Calculated properties

compound	case	functional	remark	log10 uptake rate on Mo(110) minus log10 uptake rate on SiO2 at 150 °C	log10 uptake rate on Mo(110) minus log10 uptake rate on SiO2 at 250 °C
clean Mo(110) vs. amorphous SiO2 with 4.1 OH/nm²	initial uptake of Mo(C6H6)2 after the inhibitor (dimethylamino)trimethylsilane (100 Pa; a layer with a one-molecule gap in each cell wherever it stays), precursor at 10 Pa	transition-state theory on r2SCAN+rVV10 (no better than guessing on published processes)	this method missed its lab check on sticking probabilities; first steps on ideal surfaces, not a film's selectivity; one patch of a glass that a learned potential made; the slab has a lower form; this approach missed its lab check on selectivity; uptake on Mo(110) may be too high; uptake on SiO2 is rough	21.9	19.3